Compound; Space group; Theory; Result
Ba₅PdCd₂; Fmmm; DFT (r2SCAN); "density 5.03 g/cm³; energy above competing phases 31 meV/atom; cohesive energy 2.38 eV/atom; states at Fermi level 0.74 per eV per atom"
NaAlS₂; I4/mcm; r²SCANh; "calculated least direct gap 4.82 eV; density 2.38 g/cm³; energy above competing phases 44 meV/atom"
Nb₂I₅Cl; P1̄; r²SCAN+rVV10; volume 31.8 Å³/atom
Ge(TeO₃)₂; P2₁/c; hybrid DFT (HSE06); calculated band gap 5.51 eV
SrCaCr2O4; P4/mmm; r²SCAN+rVV10; "density 4.88 g/cm³; energy above competing phases 51 meV/atom; cohesive energy 5.49 eV/atom"
NaNiF₄; P2₁/c; r²SCAN+rVV10; formation energy -2.38 eV/atom
Y₂Fe₃Ir; P6₃/mmc; DFT (PBE); "density 9.04 g/cm³; energy above competing phases 54 meV/atom; cohesive energy 5.38 eV/atom; states at Fermi level 0.77 per eV per atom"
Li₁₇Sr₂; C2/m; DFT (r2SCAN); formation energy 0.01 eV/atom
Li2Mg(CO3)2; P-3; PBE0; volume 11.6 Å³/atom
CuPt-ordered In₂AsP; -; r²SCAN+rVV10; "shear modulus 31 GPa; Young's modulus 80 GPa"
Li₂TiS₃; C2/m; DFT (r2SCAN); volume 16.4 Å³/atom
Nb₃Al₂C; P4₁32; r²SCAN+rVV10; volume 14.8 Å³/atom